Relaxed structures from a DFT study of Ni on Ga's site at the Ga core of the perfect 60° dislocation in GaP (F-43m)

They can include metastable forms and reference structures, such as a clean host or a free molecule. Learned potentials proposed many of the starting structures, and made any amorphous part.

The defect in the dipole's cell (Ga287NiP288, charge +1), relaxed in r2SCAN:
576
Lattice="18.2202 -18.9769 -0.8794 21.7806 18.9769 0.4988 0 0 15.4207" pbc="T T T"
P 23.836 -0.383 -0.166
Ga 25.973 0.51 -0.183
P 22.127 -3.543 0.02
Ga 17.605 -2.758 -0.016
Ga 24.349 -2.728 0.031
P 20.068 -6.71 0.147
Ga 22.287 -5.914 0.137
P 15.447 -3.596 0.052
P 19.856 -16.208 0.181
Ga 15.49 -15.427 0.23
Ga 22.137 -15.407 0.189
P 22.297 -13.035 0.219
Ga 17.856 -12.248 0.234
P 17.904 -9.884 0.236
P 24.621 -9.872 0.228
Ga 20.118 -9.078 0.203
P 26.881 -6.634 0.21
Ga 15.62 -5.953 0.185
P 29.169 -3.275 0.201
P 15.647 -13.069 0.283
Ga 24.566 -12.268 0.253
Ga 13.499 -9.129 0.319
Ga 26.874 -9.055 0.276
P 13.449 -6.787 0.303
Ga 29.135 -5.734 0.274
Ga 11.19 -2.951 0.305
P 10.687 -0.679 0.28
P 11.303 -9.91 0.451
Ga 31.625 -2.614 0.471
Ga 9.094 -6.144 0.566
P 38.911 -0.421 0.619
Ga 34.542 0.42 0.645
P 6.879 -6.806 0.668
P 9.102 -3.847 0.69
P 32.237 -0.294 0.673
Ga 4.99 -2.752 0.83
P 35.049 2.755 0.784
Ga 30.801 3.777 0.87
Ga 33.073 6.745 0.888
P 5.547 -0.43 1.031
Ga 1.194 0.421 0.995
P 28.618 2.91 1.023
P 30.844 6.077 0.978
Ga 7.883 0.323 1.076
P 8.496 2.646 1.13
Ga 26.531 6.72 1.088
Ga 28.656 9.847 1.089
P 10.881 5.793 1.246
P 26.466 9.072 1.18
Ga 10.913 3.35 1.284
P 24.338 5.948 1.325
Ga 13.13 6.678 1.314
P 13.134 9.097 1.256
P 19.878 9.083 1.341
Ga 15.393 9.887 1.321
Ga 22.096 9.885 1.307
P 22.151 12.248 1.331
P 15.453 12.277 1.318
Ga 24.368 13.061 1.284
Ga 24.494 3.598 1.402
P 17.699 5.923 1.387
Ga 19.921 6.717 1.377
Ga 17.727 13.04 1.354
P 17.924 15.407 1.407
P 24.545 15.421 1.362
Ga 20.21 16.214 1.411
P 15.632 2.742 1.454
P 22.333 2.755 1.491
Ga 17.854 3.556 1.478
P 13.864 -0.492 1.566
Ga 16.02 0.387 1.634
P 20.5 -0.414 1.717
Ga 22.676 0.41 1.715
P 27.146 -0.353 1.773
P 18.745 -3.564 1.934
Ga 20.938 -2.76 1.914
P 25.571 -3.508 2.001
Ga 14.348 -2.808 1.974
Ga 29.062 0.868 1.971
P 16.537 -16.238 2.139
Ga 18.777 -15.404 2.112
Ga 21.183 -12.238 2.141
P 21.238 -9.867 2.132
Ga 23.477 -9.079 2.14
P 16.734 -6.737 2.113
P 23.444 -6.7 2.08
Ga 18.927 -5.927 2.06
Ga 25.68 -5.886 2.112
Ga 27.829 -2.647 2.065
P 18.947 -13.04 2.152
Ga 14.576 -12.254 2.211
P 14.602 -9.91 2.229
P 27.996 -9.908 2.223
Ga 16.796 -9.095 2.161
P 30.265 -6.605 2.231
P 12.263 -3.738 2.212
Ga 12.366 -6.061 2.261
Ga 10.209 -9.178 2.406
Ga 32.557 -5.876 2.36
P 32.717 -3.491 2.402
P 10.194 -6.865 2.465
Ga 35.063 -2.75 2.457
Ga 37.857 0.397 2.548
Ga 5.843 -5.985 2.621
P 35.573 -0.416 2.559
P 5.941 -3.638 2.729
Ga 8.148 -2.971 2.669
Ga 31.348 0.663 2.656
Ga 34.042 3.637 2.707
P 31.828 2.959 2.794
P 34.149 5.965 2.795
P 2.225 -0.398 2.924
Ga 29.777 6.806 2.94
Ga 4.516 0.416 2.954
P 5.01 2.755 2.997
Ga 7.354 3.479 3.05
Ga 27.635 3.722 3.013
P 29.761 9.123 3.001
P 8.79 -0.706 3.055
P 7.464 5.875 3.07
P 27.589 6.04 3.063
Ga 25.39 9.877 3.124
Ga 9.746 6.639 3.151
Ga 23.235 6.735 3.248
P 23.186 9.09 3.227
Ga 12.008 9.939 3.164
P 25.418 12.231 3.187
P 12.174 2.623 3.25
Ga 14.418 3.511 3.342
P 14.305 5.896 3.264
P 21.039 5.925 3.311
Ga 16.548 6.705 3.301
P 16.521 9.084 3.257
Ga 18.764 9.871 3.268
P 18.827 12.241 3.278
Ga 21.069 13.042 3.267
P 21.27 15.406 3.328
Ga 23.516 16.238 3.305
Ga 12.625 0.265 3.393
P 19.009 2.755 3.43
P 25.554 2.798 3.36
Ga 21.205 3.566 3.403
P 17.176 -0.42 3.611
Ga 19.36 0.402 3.614
Ga 25.972 0.477 3.641
P 23.836 -0.414 3.676
Ga 17.621 -2.763 3.847
P 15.468 -3.602 3.918
P 22.113 -3.56 3.87
Ga 24.333 -2.753 3.884
P 19.848 -16.206 4.03
Ga 22.126 -15.396 4.036
P 20.06 -6.718 3.996
Ga 15.633 -5.958 4.045
Ga 22.278 -5.927 3.989
Ga 15.48 -15.427 4.067
P 15.64 -13.068 4.124
P 22.29 -13.028 4.07
Ga 17.852 -12.252 4.083
Ga 24.56 -12.263 4.1
P 17.898 -9.888 4.083
P 24.617 -9.87 4.079
Ga 20.113 -9.085 4.053
Ga 26.872 -9.061 4.128
P 26.878 -6.641 4.064
Ga 29.134 -5.746 4.131
P 29.168 -3.289 4.058
Ga 13.523 -9.158 4.177
P 13.478 -6.83 4.16
Ga 11.194 -2.975 4.161
P 10.693 -0.703 4.173
P 11.321 -9.912 4.308
Ga 31.63 -2.629 4.326
Ga 9.099 -6.152 4.423
P 6.881 -6.8 4.526
P 38.889 -0.421 4.469
P 32.261 -0.312 4.545
Ga 34.563 0.42 4.502
P 9.103 -3.856 4.551
P 35.032 2.761 4.615
Ga 4.986 -2.756 4.682
Ga 1.156 0.427 4.839
Ga 30.886 3.795 4.78
P 30.881 6.093 4.845
Ga 33.103 6.75 4.75
P 5.531 -0.432 4.902
P 28.732 2.988 4.943
Ga 7.878 0.31 4.959
P 8.487 2.633 5
Ga 26.501 6.784 5.016
P 26.458 9.114 5.049
Ga 28.662 9.857 4.952
Ga 10.905 3.326 5.131
P 10.88 5.777 5.105
P 13.131 9.09 5.112
Ga 24.365 13.054 5.129
P 17.694 5.916 5.243
P 24.333 5.947 5.176
Ga 13.128 6.669 5.168
Ga 19.916 6.713 5.232
P 19.875 9.079 5.196
Ga 15.391 9.882 5.175
Ga 22.093 9.883 5.161
P 22.147 12.246 5.185
P 15.451 12.272 5.173
Ga 17.724 13.036 5.208
P 24.541 15.416 5.216
P 15.622 2.729 5.311
Ga 17.848 3.548 5.335
Ga 24.462 3.598 5.274
P 17.918 15.404 5.259
Ga 20.2 16.212 5.26
P 22.311 2.752 5.354
P 13.83 -0.511 5.458
Ga 16.004 0.373 5.501
P 20.526 -0.418 5.572
P 27.152 -0.335 5.618
Ga 22.7 0.408 5.567
P 18.762 -3.57 5.792
Ga 14.369 -2.818 5.839
Ga 20.951 -2.765 5.772
Ga 29.075 0.869 5.819
P 23.443 -6.699 5.934
Ga 18.937 -5.931 5.918
P 25.572 -3.506 5.855
Ga 27.831 -2.644 5.915
P 16.534 -16.232 5.983
Ga 18.775 -15.403 5.962
P 18.943 -13.039 6.006
Ga 21.18 -12.237 5.997
P 21.235 -9.866 5.986
Ga 16.807 -9.102 6.018
Ga 23.475 -9.079 5.995
P 16.748 -6.745 5.969
Ga 25.682 -5.886 5.966
P 12.298 -3.801 6.027
Ga 14.595 -12.267 6.07
P 14.62 -9.93 6.088
P 27.994 -9.908 6.077
P 30.265 -6.609 6.088
Ga 12.384 -6.12 6.103
Ga 32.558 -5.881 6.216
Ga 10.22 -9.192 6.262
P 10.199 -6.883 6.319
P 32.719 -3.498 6.26
Ga 35.066 -2.751 6.314
P 35.583 -0.417 6.419
Ga 37.864 0.401 6.411
Ga 5.841 -5.987 6.477
Ga 8.152 -3.006 6.532
Ga 31.368 0.682 6.511
P 5.937 -3.639 6.586
Ga 34.094 3.633 6.578
P 31.895 2.958 6.675
P 34.17 5.962 6.657
P 2.173 -0.397 6.765
Ga 4.433 0.437 6.772
P 4.989 2.765 6.843
Ga 29.797 6.814 6.801
Ga 7.332 3.502 6.894
Ga 27.655 3.747 6.903
P 7.454 5.89 6.919
P 27.601 6.061 6.936
P 29.767 9.125 6.858
P 8.766 -0.737 7.014
Ga 9.739 6.642 6.999
Ga 12.007 9.936 7.018
Ga 25.377 9.905 6.99
P 25.41 12.249 7.045
P 12.163 2.613 7.131
P 14.301 5.889 7.122
Ga 23.233 6.735 7.107
P 16.518 9.08 7.113
P 23.183 9.091 7.082
Ga 18.762 9.867 7.124
P 18.822 12.238 7.134
Ga 21.063 13.04 7.121
Ga 23.491 16.234 7.148
P 25.575 2.805 7.204
Ga 14.428 3.505 7.206
P 21.039 5.924 7.166
Ga 16.549 6.7 7.158
P 21.251 15.404 7.18
P 19.009 2.753 7.289
Ga 21.2 3.565 7.268
Ga 12.728 0.301 7.353
P 17.202 -0.424 7.457
P 23.857 -0.406 7.534
Ga 19.383 0.401 7.464
Ga 25.996 0.486 7.513
P 22.123 -3.556 7.73
Ga 17.643 -2.766 7.702
Ga 24.343 -2.747 7.743
Ga 22.284 -5.924 7.847
P 15.494 -3.613 7.769
P 19.841 -16.205 7.89
Ga 15.511 -15.426 7.93
Ga 22.121 -15.398 7.896
P 22.288 -13.028 7.928
Ga 17.86 -12.25 7.943
P 17.903 -9.887 7.945
P 24.615 -9.867 7.936
Ga 20.117 -9.083 7.913
P 20.066 -6.716 7.856
P 26.878 -6.638 7.92
Ga 15.648 -5.972 7.9
P 29.167 -3.282 7.912
P 15.651 -13.067 7.991
Ga 24.556 -12.259 7.958
Ga 13.537 -9.181 8.031
Ga 26.871 -9.057 7.983
P 13.499 -6.858 8.009
Ga 29.133 -5.741 7.986
Ga 11.243 -3.212 7.991
P 10.778 -0.903 8.035
P 11.329 -9.913 8.169
Ga 31.631 -2.628 8.18
Ga 9.097 -6.199 8.281
P 38.889 -0.417 8.339
P 6.872 -6.811 8.38
P 9.092 -3.904 8.411
P 32.261 -0.315 8.396
Ga 34.566 0.416 8.359
Ga 4.947 -2.756 8.515
P 35.079 2.751 8.476
Ga 30.907 3.799 8.637
Ga 33.115 6.749 8.609
P 5.425 -0.411 8.702
Ga 1.164 0.426 8.715
P 30.893 6.097 8.705
Ga 7.676 0.368 8.765
P 8.445 2.648 8.836
P 28.752 3.007 8.81
Ga 28.66 9.849 8.81
Ga 26.494 6.809 8.879
P 26.45 9.131 8.902
Ga 10.886 3.353 8.994
P 10.87 5.79 8.958
P 24.337 5.949 9.031
Ga 13.127 6.672 9.024
P 13.13 9.092 8.968
Ga 15.391 9.883 9.032
Ga 22.093 9.882 9.02
P 22.142 12.245 9.04
P 15.451 12.274 9.031
Ga 24.356 13.056 8.99
Ga 24.485 3.601 9.136
P 17.702 5.92 9.1
Ga 19.925 6.713 9.092
P 19.876 9.079 9.053
Ga 17.724 13.039 9.065
P 17.918 15.408 9.12
P 24.512 15.419 9.063
Ga 20.202 16.216 9.122
P 15.644 2.738 9.175
P 22.331 2.756 9.211
Ga 17.873 3.556 9.201
P 13.914 -0.499 9.324
P 20.534 -0.413 9.43
Ga 16.078 0.392 9.355
Ga 22.712 0.412 9.427
P 27.169 -0.312 9.496
Ga 20.957 -2.76 9.632
P 18.766 -3.567 9.655
P 25.58 -3.494 9.713
Ga 14.407 -2.833 9.684
Ga 18.777 -15.403 9.83
P 21.239 -9.865 9.845
P 16.75 -6.742 9.834
P 23.448 -6.694 9.792
Ga 18.941 -5.929 9.778
Ga 25.686 -5.876 9.824
Ga 27.838 -2.624 9.774
Ga 29.075 0.914 9.77
P 16.537 -16.233 9.856
P 18.946 -13.038 9.867
Ga 14.599 -12.256 9.936
Ga 21.183 -12.236 9.857
P 27.993 -9.899 9.932
Ga 16.809 -9.099 9.879
Ga 23.478 -9.074 9.853
P 30.264 -6.601 9.945
P 12.367 -3.877 9.879
P 14.619 -9.917 9.963
Ga 12.415 -6.185 9.967
Ga 10.221 -9.192 10.123
Ga 32.557 -5.873 10.074
P 32.714 -3.488 10.121
P 10.21 -6.881 10.18
Ga 35.06 -2.747 10.174
Ga 5.822 -6.007 10.328
Ga 8.052 -3.018 10.338
P 35.562 -0.411 10.292
Ga 37.85 0.402 10.277
P 5.866 -3.662 10.42
P 10.68 -0.855 10.361
Ga 31.376 0.682 10.364
Ga 34.132 3.637 10.424
P 31.948 2.946 10.502
P 34.178 5.965 10.517
P 8.545 -0.7 10.646
P 2.208 -0.395 10.639
Ga 4.486 0.432 10.675
P 4.995 2.768 10.707
Ga 29.798 6.819 10.658
P 29.77 9.132 10.717
Ga 7.333 3.508 10.756
Ga 27.67 3.809 10.75
P 7.454 5.895 10.778
P 27.592 6.109 10.791
Ga 9.737 6.653 10.86
P 23.182 9.087 10.94
Ga 12.007 9.944 10.874
Ga 25.377 9.888 10.861
P 25.397 12.234 10.903
P 12.163 2.67 10.984
P 14.306 5.903 10.975
P 21.049 5.923 11.026
Ga 16.554 6.708 11.013
Ga 23.243 6.733 10.969
P 16.521 9.087 10.968
Ga 18.765 9.872 10.98
P 18.826 12.242 10.99
Ga 21.067 13.043 10.98
P 21.262 15.408 11.04
Ga 23.505 16.239 11.018
Ga 12.666 0.361 11.114
P 25.608 2.824 11.069
Ga 14.44 3.525 11.063
Ga 21.253 3.567 11.146
P 19.046 2.761 11.157
P 17.209 -0.416 11.324
Ga 19.392 0.409 11.325
P 23.864 -0.39 11.394
Ga 26.008 0.501 11.392
P 15.486 -3.603 11.64
P 22.13 -3.549 11.588
Ga 17.64 -2.761 11.564
Ga 24.349 -2.73 11.6
P 20.07 -6.713 11.715
Ga 22.288 -5.917 11.705
Ga 11.174 -3.034 11.664
P 19.848 -16.205 11.751
Ga 15.498 -15.427 11.799
Ga 22.127 -15.398 11.761
P 22.292 -13.028 11.787
Ga 24.56 -12.258 11.819
Ga 17.859 -12.25 11.803
P 17.905 -9.886 11.804
P 24.619 -9.864 11.794
Ga 20.12 -9.081 11.771
Ga 26.872 -9.051 11.841
P 26.879 -6.63 11.777
Ga 15.643 -5.962 11.761
Ga 29.132 -5.73 11.843
P 29.167 -3.27 11.771
P 15.648 -13.067 11.854
Ga 13.529 -9.158 11.911
P 13.488 -6.83 11.912
P 11.326 -9.91 12.029
Ga 31.62 -2.611 12.041
Ga 9.113 -6.118 12.121
P 6.893 -6.775 12.232
P 9.081 -3.79 12.222
P 38.898 -0.418 12.192
Ga 34.527 0.421 12.233
P 32.209 -0.293 12.285
Ga 4.985 -2.75 12.394
P 35.058 2.754 12.353
Ga 30.959 3.783 12.443
Ga 33.109 6.753 12.464
P 5.582 -0.421 12.574
Ga 1.172 0.425 12.572
P 28.797 3.081 12.605
P 30.892 6.084 12.554
Ga 7.923 0.36 12.664
P 8.497 2.674 12.688
Ga 28.67 9.875 12.669
P 10.879 5.813 12.814
Ga 26.537 6.794 12.79
P 13.134 9.101 12.822
P 26.468 9.128 12.772
Ga 10.915 3.386 12.875
P 24.356 5.966 12.893
Ga 13.135 6.684 12.882
Ga 19.924 6.716 12.945
P 19.877 9.082 12.907
Ga 15.394 9.889 12.887
Ga 22.096 9.884 12.877
P 22.148 12.248 12.897
P 15.453 12.278 12.885
Ga 17.726 13.041 12.921
Ga 24.364 13.06 12.851
P 24.539 15.425 12.928
P 15.633 2.745 13.023
Ga 17.862 3.554 13.046
Ga 24.612 3.631 13.048
P 17.7 5.921 12.953
P 17.921 15.408 12.974
Ga 20.205 16.215 12.979
P 13.798 -0.49 13.106
P 22.419 2.777 13.098
Ga 15.99 0.39 13.174
P 20.537 -0.401 13.286
Ga 22.714 0.425 13.282
P 27.169 -0.266 13.371
P 18.765 -3.56 13.513
Ga 14.327 -2.817 13.523
Ga 20.957 -2.751 13.486
P 23.453 -6.688 13.649
Ga 18.94 -5.923 13.633
P 25.591 -3.474 13.568
Ga 27.846 -2.577 13.63
P 16.538 -16.235 13.715
Ga 18.778 -15.403 13.686
P 18.949 -13.038 13.724
Ga 21.186 -12.235 13.715
P 21.243 -9.863 13.702
Ga 16.806 -9.094 13.734
Ga 23.483 -9.071 13.711
P 16.748 -6.736 13.69
Ga 25.691 -5.862 13.681
P 12.205 -3.669 13.707
Ga 14.59 -12.255 13.794
P 14.618 -9.916 13.823
P 27.996 -9.898 13.788
P 30.266 -6.601 13.797
Ga 12.342 -6.022 13.807
Ga 28.929 1.157 13.802
Ga 32.559 -5.871 13.927
Ga 10.19 -9.191 13.966
P 10.181 -6.865 14.024
P 32.715 -3.488 13.971
Ga 35.063 -2.748 14.028
P 35.576 -0.415 14.136
Ga 37.86 0.4 14.127
Ga 5.846 -5.977 14.19
Ga 8.146 -2.958 14.236
Ga 31.265 0.716 14.234
P 5.943 -3.631 14.29
Ga 34.091 3.642 14.297
P 31.895 2.966 14.384
P 34.166 5.969 14.374
P 2.238 -0.398 14.48
Ga 4.534 0.416 14.512
Ni 27.804 3.554 14.546
Ga 29.708 6.738 14.485
P 8.788 -0.698 14.58
P 5.014 2.759 14.559
Ga 7.353 3.496 14.621
P 27.567 5.789 14.602
P 7.463 5.887 14.632
P 29.742 9.079 14.563
Ga 9.743 6.655 14.722
Ga 12.009 9.945 14.73
Ga 25.387 9.902 14.714
P 12.181 2.643 14.823
P 14.309 5.906 14.83
Ga 23.24 6.735 14.822
P 16.523 9.089 14.823
P 23.189 9.093 14.795
Ga 18.766 9.874 14.835
P 18.828 12.244 14.845
P 25.417 12.249 14.76
Ga 21.07 13.044 14.835
Ga 14.426 3.523 14.913
P 21.043 5.925 14.876
Ga 16.553 6.71 14.867
P 21.269 15.408 14.894
Ga 23.514 16.239 14.873
Ga 12.638 0.286 14.976
P 19.018 2.758 14.995
P 25.802 2.875 15.007
Ga 21.217 3.565 14.971
P 17.166 -0.414 15.153
Ga 19.357 0.404 15.163
